DFT results

| compound | symmetry | case | functional | remark | result |
|---|---|---|---|---|---|
| the gas-phase dissociative ionization e⁻ + ZrEtCl → ZrEt⁺ (rearranged) + Cl + 2 e⁻ | - | - | r2SCAN-D4//ωB97X-D3(BJ) | not checked against measurements; a ground state's spin is unsure | thermochemical threshold energy at 0 K 11.18 eV |
| monoclinic HfO₂(1̄11) hydroxylated to 2.3 bridged and 2.3 terminal OH groups/nm² | - | surface Hf atom (bonded to 6 O and H; 1.6 Å below the adsorbate-free surface's top heavy atom) beside intact adsorbed SiHMe3, surface coverage 0.76 nm⁻² | PBEsol ΔSCF on r2SCAN+rVV10 geometries | its lab check passed, but had no case like this; its calibration, in a metal, may not carry over; less sure for a transition metal in a compound | core-level Hf 4f7/2 binding energy (from the vacuum level of the adsorbate-free surface, calibrated to one measured line) 21.14 eV |
| WC | #187 | Ni diffusion by exchange with a vacancy, substitutional on the W site, paired with V_W | DFT-r2SCAN | - | Bader charge of Ni (in the lowest state) 0.50 e; magnetic moment of Ni (in the lowest state) 0.0 μB; relaxation volume (in the lowest state) -3.9 Å³; shortest Ni-C distance (in the lowest state) 2.05 Å |
| unimolecular decomposition of BiF₂(g) to BiF(g) and F(g) | - | - | B2GP-PLYP-D3(BJ)//ωB97X-D3(BJ) | not checked against measurements | bond dissociation energy at 0 K 3.78 eV |
| the reaction CH3NH2* → CH3NH* + H* on Si-terminated Mo3Si(110) | - | - | harmonic transition-state theory on r2SCAN+rVV10//rev-vdW-DF2 | the same calculation in rev-vdW-DF2 missed its lab check on barriers | log10 of the forward rate constant in s⁻¹ (200 °C) 0.3; log10 of the forward rate constant in s⁻¹ (300 °C) 2.6; log10 of the forward rate constant in s⁻¹ (400 °C) 4.2; log10 of the backward rate constant in s⁻¹ (300 °C, per site at unit coverages) 3.0; log10 of the reaction probability per collision from the gas (300 °C) -3.2 |
| cleavage of hydrogen from surface-bound SiHBr, with SiBr and H both staying adsorbed, on TaSi₂(101̄2) terminated by silicon | - | - | harmonic transition-state theory on rev-vdW-DF2 | this method missed its lab check on barriers | log10 of the backward rate constant in s⁻¹ (300 °C, per site at unit coverages) 10.7 |
| Si(111), with one H on each top Si atom | - | etch step Cl2(g) → Cl (on a further Si) + Cl (on its neighbour Si), with the surface's Si-Si and Si-Si and Si-H parted (the first reaction of Cl2 near the Si-Si back bond of (*Si)3SiH), 1.15 nm² cell | rev-vdW-DF2//r2SCAN+rVV10 | not checked against measurements | adsorption energy before reaction (negative if bound) -0.25 eV; reaction energy (from the separated reactants to the product) -1.00 eV |
| ligand exchange [Sn(OH)₄(H₂O)₂] + NO₃⁻ + H⁺ → [Sn(NO₃)(OH)₃(H₂O)₂] + H₂O in water | - | ligand, in any protonation state: nitrate | PBE0-D3(BJ)/SMD//B3LYP-D4 with 12 explicit outer waters | not checked against measurements, and ωB97M-V/SMD's mean absolute error on binding constants is 1.8 log units | log10 of the equilibrium constant at 25 °C 1.5 |
| reaction Al(N(CH3)2)I2* → Al(N(CH3)2)I* + I* on Al-terminated θ-CuAl2(001) | - | - | harmonic transition-state theory on rev-vdW-DF2 | this method missed its lab check on barriers | log10 of the forward rate constant in s⁻¹ (200 °C) 11.5; log10 of the forward rate constant in s⁻¹ (300 °C) 11.7; log10 of the forward rate constant in s⁻¹ (400 °C) 11.8; log10 of the backward rate constant in s⁻¹ (300 °C, per site at unit coverages) 10.2; log10 of the reaction probability per collision from the gas (300 °C) 0.0 |
| silanol-terminated SiO₂ (α-cristobalite, (101) face) with 4.9 single ≡Si–OH sites per nm² | - | N atom (in C6H17HfN2O2; bonded to 2 C and Hf; one of 2 alike) of the adsorbed product of the step O-Hf(NEtMe)3* + H2O2 → O-Hf(NEtMe)2(OOH)* + HNEtMe (earlier: Hf(NEtMe)4 binds at O-H and loses NEtMe as HNEtMe), surface coverage 0.61 nm⁻² | r2SCAN ΔSCF on r2SCAN+rVV10 geometries | its lab check passed, but had no case like this; the product may have lower forms | core-level N 1s binding energy (from the vacuum level of the adsorbate-free surface, calibrated to one measured line) 402.84 eV |
| amorphous phase of In-Ga-Zn-O with 1:1:4 cation stoichiometry | - | O atom (neighbours Zn at 2.02 Å (which has 5 O), Zn at 2.04 Å (4 O), In at 2.11 Å (4 O), Zn at 2.19 Å (6 O); 2.56 Å from the defect) at interstitial H (charge -1; as H on metal; nearest metals Zn at 1.7 Å, In at 1.8 Å, Zn at 2.6 Å, Ga at 3.2 Å and Zn at 3.2 Å) | DFT-r2SCAN | such values missed their lab check; a learned potential made the glass; usually not the lowest form at this charge | quadrupole coupling C_Q of ¹⁷O 3.44 MHz; field-gradient asymmetry η 0.86 |
| MoF₆ + BCl₃ → MoClF₅ + BCl₂F (gas-phase ligand exchange) | - | - | ωB97X-D3(BJ) | - | transition-state entropy at 298 K and 1 bar (relative to the separated reactants, singlet path, step 2 of 2) -162.8 J/(mol K); zero-point contribution to the transition-state enthalpy (relative to the separated reactants, singlet path, step 2 of 2) 4.7 kJ/mol |
| the gas-phase dissociation C5F12 → CF3CF2CFCF2CF3 + F | - | parent molecule: perfluoropentane | r2SCAN-D4//ωB97X-D3(BJ) | not checked against measurements | bond dissociation energy at 0 K 4.66 eV |
| borophosphosilicate glass with three B and two P to 14 Si (modelled as Si28B6P4O75) | - | reaction P=O + H2O → P(OH)-OH of one molecule with one P=O bond, at one 1.46 Å bond picked for a low transition state, with the attacked P bonded to 4 O, and the double bond's O to 1 P | rev-vdW-DF2 on r2SCAN+rVV10 geometries | not checked against measurements; the glass is a bond-switching model | energy of the molecule beside the bond before it reacts (relative to the free gas and the empty glass) 0.00 eV |
| a free-standing (100) film of 6 cation layers cut from monoclinic (P21/c) ZrO2 | - | with 2 NH3 taken up on each face per 28 Å² cell | r2SCAN+rVV10 | not checked against measurements | mean bond length of NH3 bound to 1 cation (at the surface) 2.37 Å; mean Bader charge of NH3 bound to 1 cation (at the surface) 0.04 e; mean bond length of O bound to 2 cations (at the surface) 2.05 Å; mean Bader charge of O bound to 2 cations (at the surface) -1.29 e; mean bond length of O bound to 4 cations (at the surface) 2.24 Å; mean Bader charge of O bound to 4 cations (at the surface) -1.37 e |
| aqueous conversion of [Ni(C4H4O5)(H2O)5] (octahedral, triplet, ligand bound by 1 carboxyl O, protonated at alcohol O) to [Ni(C4H4O5)(H2O)4] (octahedral, triplet, ligand bound by 1 alcohol OH and 1 carboxyl O, protonated at coordinated alcohol O) | - | balanced by liquid water; ligand, in any protonation state: L-malate | PBE0-D3(BJ)/SMD//B3LYP-D4 with no outer waters | not checked against measurements | standard Gibbs energy change at 25 °C 6.3 kJ/mol |
| CH3OH adsorbed on Ir(111) precovered with 13.6 F per nm² | - | 1.03 nm² cell | rev-vdW-DF2 | - | shortest bond from adsorbate O to surface Ir 2.05 Å; longest C-H bond length within the adsorbate 1.10 Å; C-O bond length within the adsorbate 1.46 Å; O-H bond length within the adsorbate 1.01 Å |
| gas-phase dissociation Pt(MeCp)Me⁺ → Pt(MeCp) + CH3⁺ | - | - | ωB97M-V//ωB97X-D3(BJ) | not checked against measurements | dissociation energy at 0 K 5.81 eV |
| β-Si₃N₄ | #176 | As interstitial | r2SCAN with HSE06 band edges | a lower state may be missing; a further charge may be stable | lowest stable charge -3 e |
| gas-phase reaction HCHO → CO + H2 | - | - | transition-state theory on r2SCAN-D4//PBE0-D3(BJ) with Lindemann falloff | the same calculation in ωB97M-V missed its lab check on main-group rates | log10 of the rate constant in s⁻¹ (300 °C, in 100 Pa of N2) -18.9 |
| the reaction Si3H8* → SiH3SiH2* + SiH3* on Si-terminated CoSi2(111) | - | - | optB88-vdW//rev-vdW-DF2 | the same calculation in rev-vdW-DF2 missed its lab check | energy of the transition state relative to the gas-phase reactant 0.26 eV |
| amorphous In-Ga oxide (In:Ga = 3:1) | - | O atom (bonded to 3 In and 1 Ga; to 2 In and 1 Ga without the defect; 2.75 Å from the defect) at interstitial H (charge -1; as H on metal; nearest metals In at 1.7 Å, Ga at 2.3 Å, In at 3.0 Å, Ga at 3.2 Å and Ga at 3.2 Å) | DFT-r2SCAN | not checked against measurements; a learned potential made the glass; the structure isn't a minimum in HSE06; usually not the lowest form at this charge; includes a lasting rearrangement of the glass; without the cell's charged background, about 0.2 eV higher per unit of positive charge; with the core hole its sign may differ | initial-state O 1s binding-energy shift (relative to its element's mean in the defect-free film) 0.08 eV; initial-state O 1s binding-energy shift (relative to the same atom without the defect) -0.42 eV |
| ordered Hf₀.₅Zr₀.₅O₂ | #7 | Pt atom occupying a Hf lattice site, total magnetic moment 0 μB for q = 0 and 1 μB for q = -1 | DFT-HSE06 | the host also self-traps holes; such energies were too low in their lab check | vertical emission energy if radiative (hole capture at charge -1) 1.32 eV; vertical photoionization energy (hole release from charge 0) 4.73 eV |
| p(2×2) asymmetric-dimer reconstruction of bare Ge(100) | - | etch step (*Ge)2(*GeBr)GeBr → (*Ge)2GeBr2 + *Ge (Br moving from its neighbour; once the site has reacted with 1 Br2), surface unit cell of 1.28 nm² | HSE06-D3(BJ)//r2SCAN+rVV10 | r2SCAN+rVV10 missed its lab check on barriers; other bonds change too; the product isn't quite the equation's; the saddle covers only part of the step; the saddle may be that of another motion | reverse barrier 0.65 eV |